compound	symmetry	case	method	remark	result
TaNb2Mo3	#51	neutral Nb-on-Ta antisite (Nb_{Ta}), 24-atom cell, from the pure elements	PET-MAD-S 1.6 (machine-learned potential)	-	formation energy 0.09 eV
Si5Ge4Sn	#8	-	r2SCAN meta-GGA	-	unit cell dimension a 13.19 Å; unit cell dimension b 3.981 Å; lattice parameter c 9.771 Å
La2RuN3	#71	substitutional C on the N site (C_{N}) (next to 2 Ru), 1 in 15	DFT (PBEsol)	-	substitution energy E_sub 1.99 eV
Cr2InCl6 (11-20)	#162	9.3 Å film	HSE06 hybrid DFT	-	conduction band minimum below the vacuum level 6.34 eV
ZrTa3W8	#156	-	PET-OMat-S (machine-learned potential)	-	ΔHf 0.03 eV per atom
InGeI3	#63	neutral I-site vacancy (V_{I}) (site 2 of 2), 30-atom cell	HSE06 hybrid DFT	doubtful	total spin moment per cell 0.500 Bohr magnetons; maximum local spin moment 0.051 Bohr magnetons
h-boron nitride	#194	2D slab, 5 layers	DFT-LDA	-	E_vac − E_VBM 6.12 eV
Rh4PtGa5 (110)	#123	8.3 Å film	DFT-LDA	doubtful: it includes the strain energy of another functional's geometry	γ_surf 1.74 J/m^2
Y3Cu2 (100)	#65	6.6 Å film	MS0	-	N(E) within ~0.2 eV of EF 1.372 states/eV per atom
Mg2AuGa2	C2/m	Ag substituting for Mg (9-fold site), 1 in 12	rev-vdW-DF2	-	N(E) within ~0.4 eV of EF 0.296 states/eV per atom
HfPtSi	#62	substitutional Fe on the Si site (Fe_{Si}), 1 in 8	r2SCAN+rVV10	doubtful: the moment doesn't fit the electron count, so bands are partly filled on this k-mesh	total spin moment per cell 2.12 Bohr magnetons; maximum local spin moment 2.516 Bohr magnetons
HfZr3S8	-	Te substituting for S (next to 3 Zr) in a sheet, 1 in 24	GFN1-xTB (tight binding)	-	computed width of the largest electronic gap close to EF 0.852 eV; computed energy of the lowest unoccupied state relative to the highest occupied state 0.852 eV
Cu2HgSiS2Se2	#42	substitutional In on the Si site (In_{Si}), 1 in 4	r2SCAN meta-GGA	-	substitution energy E_sub 0.30 eV
Fe4NiPt3	I4/mmm	-	MACE-MPA-0 (machine-learned potential)	-	GH 85.28 GPa; Young's modulus E in the Hill approximation 224.3 GPa; highest Γ-point phonon frequency of the simulation cell 240.2 cm^-1; ΔH_mix relative to FePt (P4/mmm) and FeNi (P4/mmm) 5.924 meV atom⁻¹; Poisson's ratio (Hill) 0.315; longitudinal wave speed cL in a polycrystal 4.869 km s⁻¹
PdZn3	#12	neutral interstitial N atom (N_{i}), 32-atom cell, Pd-rich	HSE06 hybrid DFT	doubtful: it includes the strain energy of another functional's geometry	formation energy 2.27 eV
Mg6ZnGa	#38	neutral Zn-site vacancy (V_{Zn}), 32-atom cell	MS0	-	N(E) within ~0.4 eV of EF 0.353 states/eV per atom